| compound | symmetry | method | optical constant k of the film at 365 nm | 365 nm refractive index (RI) of the film |
|---|---|---|---|---|
| Pt₂Cu | Pnma | r²SCAN, with independent particles | 2.90 | 1.60 |
| cubic BAs | F-43m | r²SCAN+rVV10 with the gap of HSE06, with independent particles | 0.00 | 3.40 |
| FeTiO3 | Cc | r²SCAN+U with the gap of HSE06, with independent particles | 0.21 | 2.62 |
| Pd₄Ge | P4̄2₁c | r²SCAN, with independent particles | 2.43 | 1.67 |
| SrCa3Ni | P-1 | r²SCAN, with independent particles | 1.76 | 0.81 |
| PbZrO₄ | P2/c | r²SCAN+rVV10 with the gap of HSE06, with independent particles | 0.00 | 2.53 |
| KGd₂CuSe₄ | Cmcm | r²SCAN with the gap of HSE06, with independent particles | 0.55 | 3.19 |
| Ag₂CuFeO₄ | P2/m | r²SCAN+U with the gap of HSE06, with independent particles | 1.07 | 2.62 |
| NbSe₅ | Cmcm | r²SCAN, with independent particles | 1.41 | 3.01 |
| Al2Hf5N3 | R-3m | r²SCAN, with independent particles | 2.67 | 2.12 |
| Au₂SiTe₂Se | Imm2 | r²SCAN+rVV10, with independent particles | 1.80 | 2.96 |
| Hf₆ON₂ | P3̄1m | r²SCAN, with independent particles | 1.95 | 2.64 |
| BiScCr₂O₈ | F222 | r²SCAN+U with the gap of HSE06, with independent particles | 0.24 | 2.50 |
| Sc4SbS3 | P63/mmc | r²SCAN, with independent particles | 1.23 | 1.90 |
| Sc₂Zr₃N₄ | P3̄m1 | r²SCAN, with independent particles | 1.20 | 2.46 |
| Er5Bi2 | Cmcm | r²SCAN, with independent particles | 2.22 | 2.86 |
| La₆TbTe₈ | Fm3̄m | r²SCAN, with independent particles | 0.80 | 2.74 |
| ordered Hf₀.₅Zr₂.₅N₂ | C2/m | r²SCAN, with independent particles | 2.23 | 1.99 |
| ZrCrAs₂ | P3̄m1 | r²SCAN, with independent particles | 2.01 | 2.67 |
| Ti5NbMn4 | P4/mmm | r²SCAN, with independent particles | 3.22 | 3.36 |
| Ca₂CoRu₃Si₄ | P4̄m2 | r²SCAN, with independent particles | 2.08 | 2.34 |
| Y₆O | Pnma | r²SCAN, with independent particles | 2.07 | 1.41 |
| TbNb6Sn6 | P6/mmm | r²SCAN, with independent particles | 2.51 | 2.90 |
| LiTi3O6 | Cm | r²SCAN, with independent particles | 0.09 | 2.77 |